First-principles data

crystal  space group  functional  ΔE_f [eV/atom]
RbMgCl3  Pm-3m  r2SCAN+rVV10  -2.3
PtTe  R-3m, No. 166  r2SCAN+rVV10  -0.4
Sr2Mg2CuP3  P63/mmc  r2SCAN+rVV10  -1.1
CsPdSi  C2/m, No. 12  r2SCAN+rVV10  -0.4
Mo8ZnSb  P4mm, No. 99  r2SCAN meta-GGA  0.1
LiSbTeO6  P312, No. 149  optB86b-vdW  -1.3
NdMnSbO  P4/nmm, No. 129  r2SCAN meta-GGA  -1.9
Ba2NbMo3P4  P42/mcm, No. 132  GGA-PBE  -0.7
La2Pr2O4Se3  Amm2, No. 38  HSE06 hybrid DFT  -2.9
BeWN2  P63mc, No. 186  r2SCAN meta-GGA  -0.9
ZrCoP  Pnma  r2SCAN meta-GGA  -1.1
ZrZn2Al  Fm-3m, No. 225  GGA-PBE  -0.1